At the HSE06 level, aluminum on the hafnium site paired with the copper interstitial in monoclinic HfO2 (P2_1/c, No. 14) (charge +1, spin 1/2, about C1 symmetry, nucleus: Cu with 5 O at 1.90 to 2.30 Å, 1 Al at 2.49 Å and 1 Hf at 2.69 Å, part of the defect and with the most spin) (remark: transition-metal guests' couplings missed their lab check; the orbital term is left out, and may be large) shows an axial hyperfine parameter b of copper-63 (A∥ = a_iso + 2b) of -266 MHz.